First-principles data

We ran r²SCAN on a Ga atom (bonded to 4 O at 1.79 to 1.93 Å) in amorphous oxide with a metal composition of In:Ga:Zn = 3:2:1 (non-defective cell, melt-quench realization 4) (remark: such values missed their lab check; a learned potential made the glass) and found that its ⁷¹Ga quadrupole coupling C_Q (eQV_zz/h) is 22.4 MHz and its asymmetry η_Q of the quadrupole coupling tensor is 0.78.
We ran r²SCAN on Ru at the fcc Cu Σ17(410)[001] symmetric tilt grain boundary (Cu substitutional site, 2.7 Å off the boundary plane, 1 solute/0.79 nm²) (remark: this method missed its lab check) and found that its solute binding energy relative to a substitutional site in bulk Cu, negative if bound is 0.06 eV.
When a 6-layer stack of WS2 in AbA BcB AbA BcB AbA BcB stacking (sites lettered from the bottom, anions in capitals) is calculated with optB86b-vdW (remark: not checked against measurements; this method probably binds layers somewhat too strongly), the layer-layer binding energy per vdW interface is 25.13 meV/Å^2.
We ran HSE06 on r2SCAN geometries on an In atom (bonded to 6 O at 2.09 to 2.26 Å) in amorphous In-Zn-O with In:Zn = 5:1 (non-defective cell, melt-quench realization 3) (remark: such values missed their lab check, which had only other elements; a learned potential made the glass) and found that its QCC C_Q for In-115 is -238 MHz.
When the band of the O-H stretch of OH bonded to three La (the higher in wavenumber of 2 such; one mode per cell) at the reacting site before the step O-H* + O-HfCl3* → (O)2HfCl2* + HCl (earlier: HfCl4 binds at O-H and loses Cl as HCl) on hydroxylated hexagonal La2O3(0001) at a coverage of 10.0 OH per nm² (lateral cell size 1.2 nm²) is calculated with rev-vdW-DF2 (remark: one of several forms of this termination), the average bond length for the stretching mode is 0.972 Å.
We ran RPBE on r2SCAN geometries on a substitutional bismuth impurity at the silicon site in TiSi2 (Fddd) (Δμ_i ≤ 0 and vacancy E_f ≥ 0 as the only bounds on the rich limits, no limits from other compounds) (remark: not checked against measurements) and found that its defect formation energy of dissolved Bi, Ti-rich chemical potentials, bulk Bi reference is 1.64 eV and its defect formation energy of dissolved Bi, Si-rich chemical potentials, bulk Bi reference is 2.42 eV.
We ran HSE06 ΔSCF on an In atom (bonded to 5 O at 2.15 to 2.32 Å and 1 N at 2.27 Å; bonded to the added N; 1.1 Å into the amorphous InGaZnO4 from the interface) at an O vacancy with added N (charge +1; 0.1 Å into the amorphous InGaZnO4 from the interface) in a stack of a-Al2O3-coated a-InGaZnO4 (remark: atoms' shifts narrowly missed their lab check; one small model of the interface; includes a wider rearrangement of the stack) and found that its XPS binding-energy shift of In 3d from the same atom's defect-free value is 0.17 eV.
When an In atom (bonded to 5 O; 3.98 Å from the defect) at interstitial H (charge -1; as H on metal; nearest metals Zn at 1.7 Å, Zn at 1.8 Å, Zn at 2.8 Å, Zn at 3.1 Å and In at 3.5 Å) in amorphous In-Zn-O with In:Zn = 1:1 is calculated with LAK on r2SCAN geometries (remark: such values missed their lab check, which had only other elements; a learned potential made the glass; usually not the lowest form at this charge), the QCC C_Q for In-115 is 303 MHz.
When a Sn atom (in C6H18N3Sn; bonded to 3 N, and to 2 O of the surface) of the adsorbed product of the step O-H* + Sn(NMe2)4 → O-Sn(NMe2)3* + HNMe2 on hydroxylated wurtzite ZnO(10-10) bearing terminal OH, bridging OH and H2O at 3.0, 3.0 and 3.0 per nm² respectively (surface coverage 0.75 nm⁻²) is calculated with r2SCAN ΔSCF on r2SCAN+rVV10 geometries (remark: not checked against measurements; the product may have lower forms), the core-level Sn 3d5/2 binding-energy shift relative to Sn bonded to 4 N in gaseous Sn(NMe2)4 is -0.45 eV, the initial-state part of the Sn 3d5/2 shift (relative to Sn bonded to 4 N in gaseous Sn(NMe2)4) is 0.35 eV and the final-state (screening) part of the Sn 3d5/2 shift (relative to Sn bonded to 4 N in gaseous Sn(NMe2)4) is -0.80 eV.
We ran B2GP-PLYP-D3(BJ)//ωB97X-D3(BJ) on the gas-phase dissociative electron attachment e⁻ + Nb(iPr)F4 → Nb(iPr)F3 + F⁻ (remark: not checked against measurements) and found that its 0 K thermochemical limit for the reaction is 2.05 eV.
We ran r²SCAN on Si_3≡Si• plus NH2 near the Si(001) interface with HfO2 (depth 0.7 Å in the Si, lower (001) face against HfO2, interface 2) (remark: one site in one model; shallow levels aren't counted; a lower structure may be missing; the passivant also bonds to other atoms; its depth differs with its charge) and found that its q for all E_F within the Si band gap is 0.00 e.
When C diffusion along the Σ3 (111)[1-10] symmetric tilt grain boundary in bcc Mo is calculated with RPBE (remark: the same calculation in r2SCAN missed its lab check), the interstitial C migration energy along [1-10] is 1.87 eV and the interstitial C migration energy along [11-2] is 1.91 eV.
When gaseous Mn(SiH3)(CO)4 (name: tetracarbonyl(silyl)manganese) is calculated with binary-encounter-Bethe (BEB) theory on Hartree-Fock orbitals with an ωB97M-V threshold (remark: not checked against measurements), the σ_ion (total, electron impact, 70 eV) is 16.7 Å², the σ_ion (total, electron impact, 100 eV) is 17.1 Å², the σ_ion (total, electron impact, 200 eV) is 14.6 Å², the σ_ion (total, electron impact, 500 eV) is 9.19 Å² and the σ_ion (total, electron impact, 1000 eV) is 5.74 Å².
When the etch step (*O)3Si(OH) + H2O(g) + H2O(g) → (*O)2Si(OH)2 + *OH + H2O(g) (H2O breaking the Si-O back bond, with a second H2O as the proton's relay) on amorphous SiO2 surface with 1.4 free OH/nm² (reaction site: Si, initial bonds to O: 1.62, 1.64, 1.64 and 1.66 Å, bond broken: 1.66 Å, cell area: 1.45 nm²) is calculated with transition-state theory on r2SCAN+rVV10 (remark: this method missed its lab check on barriers; a higher saddle may lie on the way; one patch of a glass that a learned potential made; one site of one small amorphous model; the barrier may be largely the molecule's release from another site; the surface is metastable, as it has a lower form), the log10 of the rate constant in s⁻¹ for reaction from the adsorbed state at 25 °C is -12.3, the log10 of the rate constant in s⁻¹ for reaction from the adsorbed state at 250 °C is -1.3 and the log10 of the rate constant in s⁻¹ for reaction from the adsorbed state at 600 °C is 4.5.
When an ordered monolayer of the thiol C4H10S (R-SH → RS* + ½ H2, R = butyl) on clean Nb(110) single-crystal surface (5.21 molecules/nm², 2 per cell) is calculated with r2SCAN+rVV10 on rev-vdW-DF2 geometries (remark: not checked against measurements), the energy of reaction per attached molecule starting from the unfunctionalised substrate and the gas (negative if downhill) is -3.04 eV and the bare-surface work function Φ_0 is 4.68 eV.
When a substitutional niobium impurity at the silicon site in zinc-blende SiGe (an ordered alloy, charge -1, spin 1, about Td symmetry, nucleus: Nb with 4 Ge at 2.53 Å, part of the defect and with the most spin) is calculated with DD-PBE0 on HSE06 geometries, the ∫(ρ↑ − ρ↓) dV over the atom's Voronoi cell is 1.468 electrons.